Calculated properties

Q: What does HSE06 give for S on O's site next to Ta on Hf's site in monoclinic HfO2 (space group P21/c) (charge 0, spin 1/2, on the O site with 3 Hf at a mean 2.08 Å, about C1 symmetry, nucleus: O with 2 Hf at 2.06 to 2.08 Å and 1 Ta at 2.10 Å, 2.1 Å from the atom with the most spin)?
A: The principal ¹⁷O hyperfine value (smallest in size) is -6.09 MHz, the principal ¹⁷O hyperfine value (middle in size) is 6.15 MHz, the principal ¹⁷O hyperfine value (largest in size) is 7.75 MHz and the core-polarization part of the isotropic ¹⁷O hyperfine coupling is 1.74 MHz.

Q: What does HSE06 give for Mg_Hf-W_Hf in HfZrO4 (space group Pc, no. 7) (polar orthorhombic phase, Hf and Zr in alternate (001) planes, charge +1, spin 1/2, about C1 symmetry, nucleus: O with 2 Zr at 2.04 to 2.12 Å and 1 Hf at 2.16 Å, 2.8 Å from the atom with the most spin)?
A: The principal ¹⁷O hyperfine value (smallest in size) is -0.91 MHz, the principal ¹⁷O hyperfine value (middle in size) is -1.02 MHz, the principal ¹⁷O hyperfine value (largest in size) is -14.1 MHz and the core-polarization part of the isotropic ¹⁷O hyperfine coupling is 3.44 MHz.

Q: What does HSE06 give for La_Al-La_Al in α-Al2O3 (space group R-3c, no. 167) (charge +1, spin 1/2, about C1 symmetry, nucleus: O with 2 Al at 1.88 to 1.94 Å and 2 La at 2.20 to 2.41 Å, 2.16 Å from the atom with the most spin)?
A: The principal ¹⁷O hyperfine value (smallest in size) is -1.85 MHz, the principal ¹⁷O hyperfine value (middle in size) is -2.50 MHz, the principal ¹⁷O hyperfine value (largest in size) is -200 MHz and the core-polarization part of the isotropic ¹⁷O hyperfine coupling is 55.5 MHz.

Q: What does HSE06 give for Ge_Zr-V_O in m-ZrO2 (charge +1, spin 1/2, on the O site with 3 Zr at a mean 2.09 Å, about C1 symmetry, nucleus: O with 3 Zr at 2.10 to 2.20 Å, 2.45 Å from the atom with the most spin) (remark: this charge is never the stable one)?
A: The principal ¹⁷O hyperfine value (smallest in size) is -17.1 MHz, the principal ¹⁷O hyperfine value (middle in size) is -17.2 MHz, the principal ¹⁷O hyperfine value (largest in size) is -36.2 MHz and the core-polarization part of the isotropic ¹⁷O hyperfine coupling is 4.81 MHz.

Q: What does HSE06 give for Ag on Zn's site next to a vacancy of Zn in wurtzite ZnO (space group P63mc) (charge -2, spin 1/2, about Cs symmetry, nucleus: O with 4 Zn at 1.95 to 1.98 Å, 4.75 Å from the atom with the most spin, mean of 2 alike) (remark: rough, as it's sensitive to the k-mesh)?
A: The principal ¹⁷O hyperfine value (smallest in size) is -0.89 MHz, the principal ¹⁷O hyperfine value (middle in size) is -0.94 MHz, the principal ¹⁷O hyperfine value (largest in size) is -5.29 MHz and the core-polarization part of the isotropic ¹⁷O hyperfine coupling is 1.10 MHz.

Task: estimate the HSE06 result for Bi on Ga's site in β-Ga2O3 (space group C2/m) (charge +1, spin 1/2, on the Ga site with 6 O at a mean 2.00 Å, about Cs symmetry, nucleus: O with 3 Ga at 1.89 to 2.13 Å and 1 Bi at 2.20 Å, 2.2 Å from the atom with the most spin).
Answer: principal ¹⁷O hyperfine value (smallest in size) -28.2 MHz, principal ¹⁷O hyperfine value (middle in size) -28.2 MHz, principal ¹⁷O hyperfine value (largest in size) -80.9 MHz and core-polarization part of the isotropic ¹⁷O hyperfine coupling 14.5 MHz

Task: estimate the HSE06 result for the Co_Ge defect in rutile GeO2 (charge 0, spin 1/2, about D2h symmetry, nucleus: O with 3 Ge at 1.87 to 1.94 Å, 4.3 Å from the atom with the most spin, mean of 2 alike).
Answer: principal ¹⁷O hyperfine value (smallest in size) -0.11 MHz, principal ¹⁷O hyperfine value (middle in size) -0.49 MHz, principal ¹⁷O hyperfine value (largest in size) 1.98 MHz and core-polarization part of the isotropic ¹⁷O hyperfine coupling -0.70 MHz